Compound	Symmetry	System	Method	Remark	Surface energy γ [J m⁻²]	experiment
Sc2YN3	P-3m1	(10-10)-oriented surface, slab thickness = 5.6 Å	PET-MAD-S 1.6 (machine-learned potential)	-	3.14	-
ScNa3Cl6	P21/c	(010)-oriented surface, slab thickness = 14.4 Å	RPBE	doubtful: it includes the strain energy of another functional's geometry	0.24	-
WMoB4	R3m	(11-20) surface, 9.0 Å film	DFT-PBEsol	-	3.34	-
FeSi-type RuSi	P213	(001) surface, 9.4 Å film	PET-MAD-S 1.6+D3(BJ) (machine-learned potential)	-	2.77	-
CuSnO2	P4/nmm	(100)-oriented surface, slab thickness = 5.7 Å	PET-OMAD-S (machine-learned potential)	-	0.57	-
LiF	Fm-3m	(001) surface, 4.0 Å film	DFT-PBE	doubtful: it includes the strain energy of another functional's geometry	0.25	LiF (Fm-3m): surface energy = 0.34 J/m² (single crystal, solid-vapour)
Sr3Fe2O5	Immm	(010) surface, 7.6 Å film	SevenNet-0 (machine-learned potential)	-	0.84	-
alpha-Ga2O3	R-3c	(0001) surface, 9.0 Å film	MACE-MPA-0 (machine-learned potential)	-	0.98	-
zinc-blende GaAs	F-43m	(110) surface, 6.0 Å film	SevenNet-l3i5+D3(BJ) (machine-learned potential)	-	0.84	surface energy = 0.76 J/m² (single crystal, (110) face, double cantilever beam)
AlGa2As3	Cm	(010)-oriented surface, slab thickness = 6.0 Å	DFT-PBEsol	-	0.80	-
D023 ZrAl3	I4/mmm	(100) surface, 4.0 Å film	DFT-r2SCAN	doubtful: it includes the strain energy of another functional's geometry	1.81	-
Hg2P3Cl	C2/c	(001)-oriented surface, slab thickness = 11.2 Å	DFT-PBE	doubtful: it includes the strain energy of another functional's geometry	0.47	-
NbTi3	I4/mmm	(100)-oriented surface, slab thickness = 8.0 Å	SevenNet-0 (machine-learned potential)	-	1.79	-
Ag3Pd	P-6m2	(11-20)-oriented surface, slab thickness = 5.6 Å	DFT-PBEsol	-	1.37	-
NbSiC2	R3m	(11-20)-oriented surface, slab thickness = 9.6 Å	DFT-PBE	doubtful: it includes the strain energy of another functional's geometry	1.69	-
WTa2CN2	Amm2	(010)-oriented surface, slab thickness = 8.8 Å	DFT-PBEsol	-	3.58	-
vacancy-ordered double perovskite rubidium hexabromostannate	Fm-3m	(111)-oriented surface, slab thickness = 19.1 Å	DFT (LDA)	doubtful: it includes the strain energy of another functional's geometry	0.10	-
monoclinic strontium zinc tungstate	-	(010)-oriented surface, slab thickness = 8.4 Å	DFT-PBE	-	1.01	-
4H-elemental silver	P63/mmc	(0001)-oriented surface, slab thickness = 16.3 Å	EAM (force field)	-	0.62	Ag (Fm-3m): mean surface energy = 1.1 J/m²
In2Al3P3As2	R3m	(11-20) surface, 6.1 Å film	DFT-PBEsol	-	0.81	-
lithium aluminum oxide	P41212	(001)-oriented surface, slab thickness = 9.4 Å	DFT-PBE	doubtful: it includes the strain energy of another functional's geometry	1.65	-
IrPtGeSi	Pmn21	(100) surface, 5.4 Å film	DFT-PBEsol	-	1.88	-
bismuth oxysulfide	I4/mmm	(100)-oriented surface, slab thickness = 5.7 Å	DFT-PBEsol	-	0.90	-
BiSbSe3	Cc	(010)-oriented surface, slab thickness = 14.9 Å	DFT-PBE	doubtful: it includes the strain energy of another functional's geometry	0.17	-